DFT results

formula; space group; case; method; frequency below which heat is carried in 100 nm grains (50%) [cm-1]; frequency below which heat is carried in 100 nm grains (90%) [cm-1]
K2PtCl4; P4/mmm; at T = 300 K; r²SCAN+rVV10; 38; 120
MgPdF6; P-31c; at T = 300 K; r2SCAN; 77; 231
Mg2In2SeS4; P-3m1; at 300 K; r²SCAN+rVV10; 71; 120
K3NpO4(OH)2·2H2O; P21/c; at 300 K; r2SCAN; 40; 152
In6IrO12; R-3; at T = 600 K; r2SCAN; 55; 291
TlBa3US6; R-3c; at 600 K; r²SCAN+rVV10; 33; 160
FeOF; Pnma; at T = 300 K; r²SCAN+U; 102; 315
Cu2GaAlSe4; I-42m; at T = 600 K; r2SCAN; 47; 98
YAlGeO5; Pbam; at T = 300 K; r2SCAN; 109; 347
BaSr2MgSi2O8; P-3m1; at 600 K; r2SCAN; 141; 420
beta-NbON; -; at T = 600 K; r2SCAN; 132; 445
NaPrO2; I41/amd; at 300 K; r2SCAN; 80; 263
Ti2Pd2InSb; I-42d; at T = 600 K; r2SCAN; 63; 116
La2OS2; Pnma; at T = 600 K; r2SCAN; 54; 141
Y6SeO12; R-3; at T = 300 K; r2SCAN; 84; 202
BaGa4Sb2O12; I4/m; at T = 300 K; r2SCAN; 90; 229
NiSiF6; R-3; at 600 K; r²SCAN+U; 82; 235
RbSn4S8; C2/m; at 600 K; r²SCAN+rVV10; 60; 148
MgZnSe2; Pna21; at T = 300 K; r²SCAN+rVV10; 56; 111
LaIn(AsO4)2; I-4; at T = 300 K; r2SCAN; 77; 335
Cu2CdSiSeS3; Cm; at 300 K; r2SCAN; 40; 79
NiPt(BO3)2; R-3; at T = 600 K; r²SCAN+U; 112; 263
BeCN2; I-4m2; at 600 K; r2SCAN; 201; 371
Mn-cordierite (Mn2Al4Si5O18); -; at T = 600 K; r²SCAN+U; 66; 351